First-principles data

Crystal & Space group & Theory & Remark & Result \\
\hline
MgGa2S4 & R-3m & ensemble Monte Carlo (on r2SCAN's valleys corrected by HSE06) & - & fall of the electrons' velocity between the field of its maximum and twice that field 22 %; maximum drift velocity of electrons 1.709 10⁷ cm/s; field at which electrons reach 90% of their maximum velocity 67 kV/cm; electron mobility along the field by Monte Carlo 360 cm²/(V s); field at the electrons' peak velocity 93 kV/cm; mean energy of electrons at 100 kV/cm 0.251 eV \\
MgZn$_2$P$_2$ & P$\bar{3}$m1 & ensemble Monte Carlo (on r2SCAN's valleys corrected by HSE06) & with couplings borrowed from higher states & fall of the electrons' velocity between the field of its maximum and twice that field 26 %; maximum drift velocity of electrons 1.34 10⁷ cm/s; field at which electrons reach 90% of their maximum velocity 68 kV/cm; electron mobility along the field by Monte Carlo 300 cm²/(V s); field at the electrons' peak velocity 98 kV/cm; mean energy of electrons at 100 kV/cm 0.264 eV \\
Sr3GaN3 & P63/m & ensemble Monte Carlo (on r2SCAN's valleys corrected by HSE06) & - & fall of the electrons' velocity between the field of its maximum and twice that field 38 %; maximum drift velocity of electrons 2.21 10⁷ cm/s; field at which electrons reach 90% of their maximum velocity 110 kV/cm; electron mobility along the field by Monte Carlo 400 cm²/(V s); field at the electrons' peak velocity 150 kV/cm; mean energy of electrons at 300 kV/cm 0.849 eV \\
chalcopyrite ZnGeAs$_2$ & - & ensemble Monte Carlo (on r2SCAN's valleys corrected by HSE06) & - & fall of the electrons' velocity between the field of its maximum and twice that field 31 %; maximum drift velocity of electrons 1.77 10⁷ cm/s; field at which electrons reach 90% of their maximum velocity 1.2 kV/cm; electron mobility along the field by Monte Carlo 18000 cm²/(V s); field at the electrons' peak velocity 1.8 kV/cm; mean energy of electrons at 100 kV/cm 0.603 eV \\
Cu$_2$GaAlSe$_2$S$_2$ & C2 & ensemble Monte Carlo (on r2SCAN's valleys corrected by HSE06) & - & fall of the electrons' velocity between the field of its maximum and twice that field 23 %; maximum drift velocity of electrons 1.66 10⁷ cm/s; field at which electrons reach 90% of their maximum velocity 28 kV/cm; electron mobility along the field by Monte Carlo 880 cm²/(V s); field at the electrons' peak velocity 39 kV/cm; mean energy of electrons at 100 kV/cm 0.545 eV \\
γ-InSe & R3m & ensemble Monte Carlo (on r2SCAN's valleys corrected by HSE06) & - & fall of the electrons' velocity between the field of its maximum and twice that field 34 %; maximum drift velocity of electrons 1.37 10⁷ cm/s; field at which electrons reach 90% of their maximum velocity 12 kV/cm; electron mobility along the field by Monte Carlo 1400 cm²/(V s); field at the electrons' peak velocity 16 kV/cm; mean energy of electrons at 100 kV/cm 0.708 eV \\
Sr2CaMoO6 & P21/c & ensemble Monte Carlo (on r2SCAN's valleys corrected by HSE06) & with couplings borrowed from higher states & fall of the electrons' velocity between the field of its maximum and twice that field 6 %; maximum drift velocity of electrons 0.81 10⁷ cm/s; field at which electrons reach 90% of their maximum velocity 650 kV/cm; electron mobility along the field by Monte Carlo 39 cm²/(V s); mean energy of electrons at 300 kV/cm 0.068 eV; mean velocity of electrons over their first 50 nm at 300 kV/cm 0.573 10⁷ cm/s \\
Zn$_2$SnS$_4$ & I$\bar{4}$2m & ensemble Monte Carlo (on r2SCAN's valleys corrected by HSE06) & - & fall of the electrons' velocity between the field of its maximum and twice that field 26 %; maximum drift velocity of electrons 1.29 10⁷ cm/s; field at which electrons reach 90% of their maximum velocity 68 kV/cm; electron mobility along the field by Monte Carlo 280 cm²/(V s); field at the electrons' peak velocity 99 kV/cm; mean energy of electrons at 20 kV/cm 0.047 eV \\
Ca$_2$ZnP$_2$ & Cmc2$_1$ & ensemble Monte Carlo (on r2SCAN's valleys corrected by HSE06) & - & fall of the electrons' velocity between the field of its maximum and twice that field 24 %; maximum drift velocity of electrons 1.92 10⁷ cm/s; field at which electrons reach 90% of their maximum velocity 54 kV/cm; electron mobility along the field by Monte Carlo 560 cm²/(V s); field at the electrons' peak velocity 81 kV/cm; mean energy of electrons at 100 kV/cm 0.261 eV \\
AgZn$_2$AlSe$_4$ & I$\bar{4}$2m & ensemble Monte Carlo (on r2SCAN's valleys corrected by HSE06) & - & fall of the electrons' velocity between the field of its maximum and twice that field 28 %; maximum drift velocity of electrons 1.87 10⁷ cm/s; field at which electrons reach 90% of their maximum velocity 27 kV/cm; electron mobility along the field by Monte Carlo 760 cm²/(V s); field at the electrons' peak velocity 35 kV/cm; mean energy of electrons at 100 kV/cm 0.997 eV \\
MgHfN$_2$ & I4$_1$/amd & ensemble Monte Carlo (on r2SCAN's valleys corrected by HSE06) & - & fall of the electrons' velocity between the field of its maximum and twice that field 29 %; maximum drift velocity of electrons 2.74 10⁷ cm/s; field at which electrons reach 90% of their maximum velocity 170 kV/cm; electron mobility along the field by Monte Carlo 780 cm²/(V s); field at the electrons' peak velocity 240 kV/cm; mean energy of electrons at 300 kV/cm 0.416 eV \\
Ca2SnO4 & Pbam & ensemble Monte Carlo (on r2SCAN's valleys corrected by HSE06) & - & fall of the electrons' velocity between the field of its maximum and twice that field 25 %; maximum drift velocity of electrons 2.21 10⁷ cm/s; field at which electrons reach 90% of their maximum velocity 440 kV/cm; electron mobility along the field by Monte Carlo 160 cm²/(V s); field at the electrons' peak velocity 590 kV/cm; mean energy of electrons at 300 kV/cm 0.092 eV \\
GaAlS$_3$ & Cc & ensemble Monte Carlo (on r2SCAN's valleys corrected by HSE06) & - & fall of the electrons' velocity between the field of its maximum and twice that field 16 %; maximum drift velocity of electrons 0.70 10⁷ cm/s; field at which electrons reach 90% of their maximum velocity 60 kV/cm; electron mobility along the field by Monte Carlo 160 cm²/(V s); mean energy of electrons at 100 kV/cm 0.110 eV; mean velocity of electrons over their first 50 nm at 100 kV/cm 0.712 10⁷ cm/s \\
Zn2P2S6 & C2/m & ensemble Monte Carlo (on r2SCAN's valleys corrected by HSE06) & - & fall of the electrons' velocity between the field of its maximum and twice that field 27 %; maximum drift velocity of electrons 1.06 10⁷ cm/s; field at which electrons reach 90% of their maximum velocity 79 kV/cm; electron mobility along the field by Monte Carlo 150 cm²/(V s); field at the electrons' peak velocity 110 kV/cm; mean energy of electrons at 100 kV/cm 0.135 eV \\
Ag$_2$GeTeS$_2$ & Imm2 & ensemble Monte Carlo (on r2SCAN's valleys corrected by HSE06) & - & fall of the electrons' velocity between the field of its maximum and twice that field 14 %; maximum drift velocity of electrons 1.23 10⁷ cm/s; field at which electrons reach 90% of their maximum velocity 9.1 kV/cm; electron mobility along the field by Monte Carlo 1600 cm²/(V s); mean velocity of electrons over their first 50 nm at 100 kV/cm 1.94 10⁷ cm/s \\
InSnS3 & P-31m & ensemble Monte Carlo (on r2SCAN's valleys corrected by HSE06) & with the atoms held under strain & fall of the electrons' velocity between the field of its maximum and twice that field 33 %; maximum drift velocity of electrons 1.664 10⁷ cm/s; field at which electrons reach 90% of their maximum velocity 37 kV/cm; electron mobility along the field by Monte Carlo 490 cm²/(V s); field at the electrons' peak velocity 50 kV/cm; mean energy of electrons at 100 kV/cm 0.623 eV \\
Ag$_2$MgGeS$_4$ & I$\bar{4}$ & ensemble Monte Carlo (on r2SCAN's valleys corrected by HSE06) & - & fall of the electrons' velocity between the field of its maximum and twice that field 25 %; maximum drift velocity of electrons 1.57 10⁷ cm/s; field at which electrons reach 90% of their maximum velocity 51 kV/cm; electron mobility along the field by Monte Carlo 440 cm²/(V s); field at the electrons' peak velocity 71 kV/cm; mean energy of electrons at 100 kV/cm 0.339 eV \\
wurtzite-stannite CZGS & Pmn21 & ensemble Monte Carlo (on r2SCAN's valleys corrected by HSE06) & - & fall of the electrons' velocity between the field of its maximum and twice that field 18 %; maximum drift velocity of electrons 1.39 10⁷ cm/s; field at which electrons reach 90% of their maximum velocity 28 kV/cm; electron mobility along the field by Monte Carlo 730 cm²/(V s); mean energy of electrons at 100 kV/cm 0.343 eV; mean velocity of electrons over their first 50 nm at 100 kV/cm 1.97 10⁷ cm/s \\
CuZn$_2$InSe$_4$ & I$\bar{4}$2m & ensemble Monte Carlo (on r2SCAN's valleys corrected by HSE06) & - & fall of the electrons' velocity between the field of its maximum and twice that field 32 %; maximum drift velocity of electrons 1.78 10⁷ cm/s; field at which electrons reach 90% of their maximum velocity 12 kV/cm; electron mobility along the field by Monte Carlo 1600 cm²/(V s); field at the electrons' peak velocity 16 kV/cm; mean energy of electrons at 100 kV/cm 0.904 eV \\
AlGeTe & R$\bar{3}$m & ensemble Monte Carlo (on r2SCAN's valleys corrected by HSE06) & - & fall of the electrons' velocity between the field of its maximum and twice that field 13 %; maximum drift velocity of electrons 0.95 10⁷ cm/s; field at which electrons reach 90% of their maximum velocity 5.2 kV/cm; electron mobility along the field by Monte Carlo 2600 cm²/(V s); mean energy of electrons at 20 kV/cm 0.185 eV; mean velocity of electrons over their first 50 nm at 20 kV/cm 1.50 10⁷ cm/s \\
MgZnSe$_2$ & P$\bar{4}$m2 & ensemble Monte Carlo (on r2SCAN's valleys corrected by HSE06) & - & fall of the electrons' velocity between the field of its maximum and twice that field 29 %; maximum drift velocity of electrons 1.81 10⁷ cm/s; field at which electrons reach 90% of their maximum velocity 43 kV/cm; electron mobility along the field by Monte Carlo 510 cm²/(V s); field at the electrons' peak velocity 56 kV/cm; mean energy of electrons at 100 kV/cm 0.795 eV \\
Zn$_4$TeSe$_3$ & R3m & ensemble Monte Carlo (on r2SCAN's valleys corrected by HSE06) & - & fall of the electrons' velocity between the field of its maximum and twice that field 29 %; maximum drift velocity of electrons 1.69 10⁷ cm/s; field at which electrons reach 90% of their maximum velocity 20 kV/cm; electron mobility along the field by Monte Carlo 950 cm²/(V s); field at the electrons' peak velocity 26 kV/cm; mean energy of electrons at 100 kV/cm 1.161 eV \\